Simulation summary

beta-Sb2Te3 in C2/m; PET-OMat-S+D3(BJ) (machine-learned potential); E_form: -0.08 eV/atom [observed: Sb2Te3 (rhombohedral, R-3m): formation enthalpy = -56.5 kJ/mol (298 K)]
hexagonal Ga₃FeDy₁₀ in P6₃/mmc, no. 194; DFT (PBE); E_form: -0.29 eV/atom
trigonal ReWS₃Se in P3m1, no. 156; MACE-MPA-0 (machine-learned potential) (remark: doubtful: it includes the strain energy of another functional's geometry); E_form: -0.47 eV/atom
rhombohedral AlB₅N₆ in R32, no. 155; PET-MAD-S 1.6 (machine-learned potential) (remark: doubtful: it includes the strain energy of another functional's geometry); E_form: -1.21 eV/atom
tetragonal RuZrBa₂O₆ in P4/mmm, no. 123; SevenNet-0 (machine-learned potential); E_form: -2.51 eV/atom
Hf2Ti3TaN6 in Cm; SevenNet-0 (machine-learned potential); E_form: -1.68 eV/atom
orthorhombic GaIn₂Sb₃ in Imm2, no. 44; DFT (r2SCAN); E_form: -0.23 eV/atom
tetragonal Zn₄HgTe₅ in I-4, no. 82; DFT (PBEsol); E_form: -0.35 eV/atom
orthorhombic Mo₃WO₈ in Cmmm, no. 65; RPBE; E_form: -1.78 eV/atom
trigonal Sn₂Ge₇Pb₃ in P3m1, no. 156; MACE-MPA-0 (machine-learned potential); E_form: 0.17 eV/atom
tetragonal SnHfSi₂O₈ in I-4m2, no. 119; DFT (PBE) (remark: doubtful: it includes the strain energy of another functional's geometry); E_form: -2.55 eV/atom
rhombohedral IrCoSi₄ in R-3m, no. 166; PET-OMat-S (machine-learned potential); E_form: -0.45 eV/atom
rhombohedral AgNaClBr in R3m, no. 160; PET-OMat-S (machine-learned potential); E_form: -1.15 eV/atom
monoclinic Al₂CdSe₂Te₂ in C2, no. 5; SevenNet-0 (machine-learned potential); E_form: -0.67 eV/atom
tetragonal SnSiO₄ in I-4m2, no. 119; DFT (r2SCAN) (remark: doubtful: it includes the strain energy of another functional's geometry); E_form: -2.20 eV/atom
rhombohedral W₂Se₃S in R3m, no. 160; DFT-LDA (remark: doubtful: it includes the strain energy of another functional's geometry); E_form: -0.71 eV/atom
rhombohedral Al₂TiLaO₆ in R32, no. 155; DFT (r2SCAN) (remark: doubtful: it includes the strain energy of another functional's geometry); E_form: -3.28 eV/atom
rhombohedral Cd₄MgO₅ in R3m, no. 160; DFT (PBE); E_form: -1.30 eV/atom
PtIn4 in Im-3m; DFT (PBEsol); E_form: -0.09 eV/atom
cubic PbMgLi₂ in Fm-3m, no. 225; SCAN; E_form: -0.42 eV/atom
LuSi2TaO8 in I-4m2; DFT (PBE) (remark: doubtful: it includes the strain energy of another functional's geometry); E_form: -3.05 eV/atom
hexagonal AlNb₃C₂ in P6₃/mmc, no. 194; DFT-LDA (remark: doubtful: it includes the strain energy of another functional's geometry); E_form: -0.63 eV/atom
orthorhombic Ti₂N₂ClBr in Pmm2, no. 25; optB88-vdW; E_form: -1.79 eV/atom
La2FeGaO6 in P4/mmm; DFT (PBEsol); E_form: -2.58 eV/atom
trigonal HfWTe₄ in P3m1, no. 156; DFT-LDA (remark: doubtful: it includes the strain energy of another functional's geometry); E_form: -0.30 eV/atom
orthorhombic Ag₃Co in Pmm2, no. 25; PW91 (remark: doubtful: it includes the strain energy of another functional's geometry); E_form: 0.37 eV/atom
orthorhombic GaIn₃PAs₃ in Pmm2, no. 25; PET-OMAD-S (machine-learned potential); E_form: -0.21 eV/atom
Ba3ZrPb2O9 in P4/mmm; MACE-MPA-0 (machine-learned potential); E_form: -2.35 eV/atom
trigonal NbMo₂CN₂ in P3m1, no. 156; DFT (PBE); E_form: -0.52 eV/atom
Mg2Nb2VO8 in C2/c; PBE+U; E_form: -2.96 eV/atom
tetragonal PbCa₂BaO in P4/mmm, no. 123; DFT (PBE); E_form: -1.41 eV/atom
monoclinic Zn₄SSe₂Te in Pm, no. 6; PET-MAD-S 1.6 (machine-learned potential); E_form: -0.80 eV/atom